When a Ga atom (bonded to 5 O; 3.53 Å from the defect) at an O vacancy holding one H (charge -1; as H on metal; the missing O was bonded to 3 Ga and 1 Zn; nearest metals Ga at 1.5 Å, Ga at 1.8 Å, Zn at 2.2 Å, Ga at 2.4 Å and Zn at 3.4 Å) in amorphous In-Ga-Zn-O (In:Ga:Zn = 1:4:1) is calculated with HSE06 on r²SCAN geometries (remark: such values missed their lab check; a learned potential made the glass; it may ionize in a larger cell; metals trap two of the electrons, and in HSE06 such forms are almost never as stable as charge +1), the ⁷¹Ga quadrupolar coupling constant C_Q is 13.2 MHz.
We ran DFT (r2SCAN) on the vacancy-silicon pair (V_C–Si_C) in 4H-SiC (4H polytype, charge -1, C1 symmetry, local vibrational mode: the highest of 2, mainly a stretch of Si-Si, in a phonon gap) and found that its kinetic energy distribution (KED) fraction for the Si atom in the defect is 0.42, its fraction of the mode's kinetic energy on one Si atom 2.16 Å from the defect Si atom is 0.28, its fraction of the mode's kinetic energy on one Si atom 2.17 Å from the defect Si atom is 0.10, its fraction of the mode's kinetic energy on one Si atom 2.20 Å from the defect Si atom is 0.03 and its tilt of the defect Si atom's oscillation direction away from the c-axis is 19 deg.
We ran RPBE on Co diffusion along the Σ19 (331)[1-10] symmetric tilt grain boundary in fcc Cu (remark: the same calculation in r2SCAN missed its lab check) and found that its vacancy-mediated migration barrier of substitutional Co on Cu sites along [1-10], as an Co–vacancy pair is 0.35 eV, its vacancy-mediated migration barrier of substitutional Co on Cu sites along [11-6], as an Co–vacancy pair is 0.41 eV, its E_m^[1-10] (Co interstitial/interstitialcy) is 0.44 eV and its E_m^[11-6] (Co interstitial/interstitialcy) is 0.52 eV.
When oxygen interstitial close to the amorphous SiO2/amorphous InGaZnO4 interface (5.7 Å into the amorphous InGaZnO4 from interface 1, bonded to 1 In + 1 O + 1 Zn at charge +2, bonded to 2 Ga + 1 In + 1 Zn at charge -2, Fermi level at the VBM of amorphous InGaZnO4, against O2 molecules) is calculated with DFT (r2SCAN) (remark: one site in one model; not converged with the cell's size; an unsure charge correction; its depth differs with its charge; not checked against measurements), the ΔH_f (q = +2) is 0.43 eV.
When a neutral O atom on As's site in clean InAs (110) (1.57 nm² surface cell) is calculated with r²SCAN+rVV10, the mean O–host bond length ⟨d⟩ at a site in the outermost atomic layer is 2.16 Å, the mean distance from O in the second atomic layer to its bonded host neighbours is 2.29 Å, the d_mean of the O–host bonds, O in the 3rd atomic layer is 2.30 Å, the mean O-host bond length in the third subsurface layer is 2.30 Å and the average O–host bond length for O in the sixth atomic layer is 2.30 Å.
We ran rev-vdW-DF2 on chd adsorbed on Ir(111) precovered with 3.1 acac per nm² (1.61 nm² cell, acac: acetylacetonate, chd: 1,3-cyclohexadiene) (remark: the layer has a lower arrangement that the search missed; the search may have missed a lower arrangement of the layer) and found that its longest C–C bond in the adsorbed species is 1.53 Å.
We ran harmonic transition-state theory on optB88-vdW//rev-vdW-DF2 on the reaction Ru(CH3)Cp(CO)2* → Ru(CH3)Cp(CO)* + CO* on Ru(0001) precovered with 10.1 O per nm² (1.59 nm² cell) (remark: the same calculation in rev-vdW-DF2 missed its lab check on clean surfaces' barriers; may be too fast, as any rise to the separated fragments isn't counted) and found that its log10(k_1/s⁻¹), forward step, T = 200 °C is 11.4, its log10(k_1/s⁻¹), forward step, T = 300 °C is 11.8, its log10(k_1/s⁻¹), forward step, T = 400 °C is 12.0 and its log10(s_r) at 300 °C, with s_r the reactive sticking coefficient without blocking by the layer is 0.0.
When P63mc 4H-SiC with 1.56% substitution of C by Be (7.6×10²⁰ cm⁻³) (neutral dopant in a periodic supercell, quasi-cubic site with 4 Si neighbors, undoped r2SCAN lattice parameters, 3m site symmetry, without SOC) is calculated with LAK on r²SCAN geometries (remark: not checked against measurements; another form is close in energy, and other methods may prefer it; the valence band edge is ill-defined), the majority-spin VB edge shift (doped − undoped), lowest split level is -0.133 eV, the spectral wt. (lowest VB-edge sublevel, maj. spin) is 71 %, the doping-induced valence-band-edge shift ΔE_v for the second-lowest split component (majority spin) is 0.618 eV and the spectral weight of the second-lowest-energy component of the split valence band maximum in the majority-spin channel is 26 %.
When the etch step (*Si)(*SiH)2Si(OCH3) + HCl(g) → (*Si)(*SiH)SiCl(OCH3) + *SiH2 (HCl breaking the Si-Si chain bond) on Si(110) with a single hydrogen atom chemisorbed on each first-layer silicon atom (1.25 nm² surface cell) is calculated with transition-state theory on HSE06-D3(BJ)//r²SCAN+rVV10 with a ωB97M-V cluster correction (remark: r2SCAN+rVV10 missed its lab check on barriers), the log10 of the rate of passage through the TS in s⁻¹ per free site from the gas-phase reactant at 1 Torr and 25 °C is -22.9, the log10 of the rate of passage through the TS in s⁻¹ per free site from the gas-phase reactant at 1 Torr and 250 °C is -11.8, the log10 of the rate of passage through the TS in s⁻¹ per free site from the gas-phase reactant at 1 Torr and 600 °C is -5.7, the log₁₀ of the surface reaction rate constant k (s⁻¹) from the adsorbed state at 25 °C is -15.9 and the log₁₀ of the surface reaction rate constant k (s⁻¹) from the adsorbed state at 250 °C is -3.7.
We ran PBEsol ΔSCF on r²SCAN+rVV10 geometries on an O atom (bonded to O, and to N of the surface) of intact adsorbed O3 on aminated m-HfO2(001) with 3.8 bridging NH2/nm² and 3.8 bridging OH/nm² (surface coverage 0.95 nm⁻²) (remark: its lab check passed, but had no case like this; the surface is metastable, as it has a lower form; at best metastable, as a reacted form is lower; a bond of the surface opens; less sure, as electrons probably drifted into a level that the hole pulls down) and found that its binding energy E_b of the oxygen 1s level with respect to the vacuum level of the surface without adsorbates (calibrated to one measured line) is 538.51 eV and its O 1s core-level shift with respect to the substrate line is 3.70 eV.
We ran DFT (r2SCAN) on an O atom (bonded to 2 In and 1 Ga; 2.02 Å from the defect) at interstitial H (charge -1; as a hydroxyl; nearest metals Ga at 2.7 Å, Zn at 2.7 Å, In at 2.8 Å, In at 3.0 Å and In at 3.2 Å) in amorphous In-Ga-Zn oxide (In:Ga:Zn = 10:1:1) (remark: not checked against measurements; a learned potential made the glass; it may ionize in a larger cell; metals trap two of the electrons, and in HSE06 such forms are almost never as stable as charge +1; includes a lasting rearrangement of the glass; without the cell's charged background, about 0.2 eV higher per unit of positive charge; with the core hole its sign may differ) and found that its initial-state O 1s binding energy relative to the average for oxygen in the defect-free film is -0.09 eV and its change in the atom's initial-state O 1s binding energy on introducing the defect is 0.23 eV.
When an O atom (bonded to 2 Ga and 1 Zn at 1.82 to 1.93 Å) (the higher in coupling of 2 such) in amorphous In-Ga-Zn-O (In:Ga:Zn = 1:2:1) (quenched, defect-free, sample ID 7) is calculated with LAK on r²SCAN geometries (remark: such values missed their lab check; a learned potential made the glass), the nuclear quadrupole coupling constant C_Q of ¹⁷O is 5.01 MHz.